Calculations on the (1 0 0) face of Fe<sub>3</sub>Ni<sub>2</sub> intermetallic [C2/m] (11.3-Å-thick slab) with PBEsol yield a density of states within about 0.2 eV of the Fermi energy of 1.028 states/eV per atom and a maximum local spin moment of 2.603 μ_B.

Calculations on In4NAs3 [R3m] with LDA yield a density of states within about 0.2 eV of the Fermi energy of 0.103 states/eV per atom.